Computed values

gadolinium-doped TiO$_2$ anatase with interstitial hydrogen (1 Gd in place of Ti and 1 H_int in 8 formula units), most stable configuration found, cell and ions fully relaxed, P1 symmetry, ideal anatase axes (a ≤ b), single-domain response at fixed strain, T = 0 K | r²SCAN+rVV10 with PBEsol's Born charges and ε∞ (remark: this method missed its lab check; the cell is polar, so this may be a frozen ferroelectric's response) | mean static relative permittivity 40.9 | a-axis static dielectric constant 36.6 | static dielectric constant along b 61.5 | static permittivity ε$_c$ 24.4
TiO$_2$ (rutile), (111) film at 50% of the full misfit strain on RuO$_2$, space group C2/m, ideal rutile axes with a ≤ b, single domain, T = 0 K, constant strain | PBEsol (remark: the same calculation in r2SCAN+rVV10 missed its lab check; undoped rutile TiO2 comes out much too soft) | mean static relative permittivity 300 | static dielectric constant perpendicular to the film 381 | a-axis static dielectric constant 174 | static dielectric constant along b 174 | static permittivity ε$_c$ 550
Hf$_{0.5}$Zr$_{0.5}$O$_2$ in the tetragonal P42/nmc structure with Sc replacing 6.25% of the cations, charge-balanced by vacancies on 1.56% of the O sites, 0% biaxial strain relative to the polar phase's (111) plane, lowest-energy orientation for this phase, one Hf$_{15}$Zr$_{15}$Sc$_2$O$_{63}$ SQS cell | PBEsol (remark: the same calculation in r2SCAN+rVV10 missed its lab check) | mean strain-clamped static permittivity, electronic plus ionic 51.5 | zero-frequency out-of-plane permittivity, strain-clamped, with the fourfold axis roughly 55° from the film normal 52.9 | minimum principal value of the static relative permittivity tensor at fixed strain 20.4 | ε$_2$^S (static, ε$_1$^S ≤ ε$_2$^S ≤ ε$_3$^S, principal values) 62.9 | largest principal static relative permittivity ε^S 71.3
polar orthorhombic (Pca21) ZrO2 with In on 3.12% of the cation sites and Ta on 3.12% of the cation sites, stress-free, one quasi-random Zr30InTaO64 cell | LDA | mean strain-clamped static permittivity, electronic plus ionic 24.6 | static k value along the long a-axis at fixed strain 21.4 | low-frequency dielectric constant along [010], clamped cell 26.9 | clamped static relative permittivity along the polar axis c 25.5
Sn-doped m-ZrO$_2$ (P21/c), 12.5 cat% Sn, stress-free, Zr$_{28}$Sn$_4$O$_{64}$ SQS supercell, one configuration | LDA | mean strain-clamped static permittivity, electronic plus ionic 19.0 | minimum principal value of the static relative permittivity tensor at fixed strain 15.7 | ε$_2$^S (static, ε$_1$^S ≤ ε$_2$^S ≤ ε$_3$^S, principal values) 19.7 | largest principal static relative permittivity ε^S 21.6
Pca2₁ Hf$_{0.5}$Zr$_{0.5}$O$_2$ with Sc on 3.12% and P on 3.12% of the cation sites, stress-free, Hf$_{15}$Zr$_{15}$ScPO$_{64}$ SQS supercell, one configuration | LDA | mean strain-clamped static permittivity, electronic plus ionic 22.9 | static k value along the long a-axis at fixed strain 20.1 | low-frequency dielectric constant along [010], clamped cell 24.4 | clamped static relative permittivity along the polar axis c 24.3
rutile TiO2, (100) film clamped to the lattice of WO2, space group C2, the ideal rutile cell's axes, single domain at 0 K and fixed strain | r²SCAN+rVV10 with PBEsol's Born charges and ε∞ (remark: this method missed its lab check; one mode may be slightly unstable; undoped rutile TiO2 comes out much too soft) | mean static relative permittivity 98.4 | static dielectric constant perpendicular to the film 66.5 | a-axis static dielectric constant 66.5 | static dielectric constant along b 102 | static permittivity ε$_c$ 126
tetragonal (P42/nmc) HfO2 with Nd on 6.25% of the cation sites and compensating vacancies on 1.56% of the O sites, clamped to the polar phase's (111) plane at 0% biaxial strain, in its own lowest orientation, one quasi-random Hf30Nd2O63 cell | r²SCAN (remark: the same calculation in r2SCAN+rVV10 missed its lab check; the tetragonal cell is distorted, and is tetragonal only on average) | mean strain-clamped static permittivity, electronic plus ionic 38.2 | zero-frequency out-of-plane permittivity, strain-clamped, with the fourfold axis roughly 55° from the film normal 39.2 | minimum principal value of the static relative permittivity tensor at fixed strain 23.6 | ε$_2$^S (static, ε$_1$^S ≤ ε$_2$^S ≤ ε$_3$^S, principal values) 33.4 | largest principal static relative permittivity ε^S 57.5
Pca21-phase ZrO$_2$ doped with 6.25% Al and 3.12% Si (cation-site basis) and containing 1.56% compensating O vacancies (O-site basis), stress-free, Zr$_{29}$Al$_2$SiO$_{63}$ SQS supercell, one configuration | HSE06 (remark: the polar phase is strongly distorted) | mean strain-clamped static permittivity, electronic plus ionic 29.3 | static k value along the long a-axis at fixed strain 20.2 | low-frequency dielectric constant along [010], clamped cell 29.8 | clamped static relative permittivity along the polar axis c 38.0
HfO$_2$ in the tetragonal P42/nmc structure with Sr replacing 6.25% of the cations, charge-balanced by vacancies on 3.12% of the O sites, 0% biaxial strain relative to the polar phase's (001) plane, lowest-energy orientation for this phase, one Hf$_{30}$Sr$_2$O$_{62}$ SQS cell | r²SCAN (remark: the same calculation in r2SCAN+rVV10 missed its lab check; the tetragonal cell is distorted, and is tetragonal only on average) | mean strain-clamped static permittivity, electronic plus ionic 27.1 | out-of-plane static dielectric constant (constant strain, c axis in plane) 29.0 | minimum principal value of the static relative permittivity tensor at fixed strain 23.5 | ε$_2$^S (static, ε$_1$^S ≤ ε$_2$^S ≤ ε$_3$^S, principal values) 28.6 | largest principal static relative permittivity ε^S 29.3
tetragonal (P42/nmc) ZrO2 with Ga on 6.25% of the cation sites and compensating vacancies on 1.56% of the O sites, clamped to the polar phase's (111) plane at -3% biaxial strain, in its own lowest orientation, one quasi-random Zr30Ga2O63 cell | r²SCAN (remark: the same calculation in r2SCAN+rVV10 missed its lab check; the tetragonal cell is distorted, and is tetragonal only on average) | mean strain-clamped static permittivity, electronic plus ionic 29.5 | zero-frequency out-of-plane permittivity, strain-clamped, with the fourfold axis roughly 55° from the film normal 31.8 | minimum principal value of the static relative permittivity tensor at fixed strain 17.8 | ε$_2$^S (static, ε$_1$^S ≤ ε$_2$^S ≤ ε$_3$^S, principal values) 31.7 | largest principal static relative permittivity ε^S 39.1
tetragonal ZrO$_2$:Ge (P42/nmc, Ge at 6.25% of cations), -2% biaxial strain relative to the polar phase's (001) plane, lowest-energy orientation for this phase, one Zr$_{30}$Ge$_2$O$_{64}$ SQS cell | r²SCAN+rVV10 (remark: this method missed its lab check) | mean strain-clamped static permittivity, electronic plus ionic 34.2 | out-of-plane static dielectric constant (constant strain, c axis in plane) 43.7 | minimum principal value of the static relative permittivity tensor at fixed strain 19.6 | ε$_2$^S (static, ε$_1$^S ≤ ε$_2$^S ≤ ε$_3$^S, principal values) 39.4 | largest principal static relative permittivity ε^S 43.8